Simulation summary

Crystal, Method, Remark, Result
gas-phase reaction Al(C2H5)3 + HCl → Al(C2H5)2Cl + C2H6, ωB97M-V//ωB97X-D3(BJ), -, "reaction enthalpy ΔHr (298 K) -183.4 kJ/mol; ΔG_rxn (100 °C, 1 bar) -185.2 kJ/mol; ΔG_rxn (200 °C, 1 bar) -186.0 kJ/mol; ΔG_rxn (300 °C, 1 bar) -186.5 kJ/mol; ΔG_rxn (400 °C, 1 bar) -187.0 kJ/mol"
gas-phase reaction BH2I → BH + HI, ωB97M-V//PBE0-D3(BJ), not checked against measurements, ΔrH(298 K) 410.7 kJ/mol; Gibbs free energy of reaction at 298 K and 1 bar 374 kJ/mol; Gibbs free energy of reaction at 500 K and 1 bar 348 kJ/mol; Gibbs free energy of reaction at 700 K and 1 bar 322 kJ/mol
gas-phase reaction SiCl3OC(CH3)(CHC(CH3)(O)) → CH3C(O)CHCCH2 + SiCl3OH, RPBE//PBE0-D3(BJ), not checked against measurements, "heat of reaction, ΔH, at 298 K 70.0 kJ/mol"
gas-phase reaction CH2CHNCH2 → CH2NH + C2H2, PBE0-D3(BJ), not checked against measurements, "heat of reaction, ΔH, at 298 K 182.8 kJ/mol; reaction entropy ΔS at T = 298 K and p = 1 bar 147 J/(mol K)"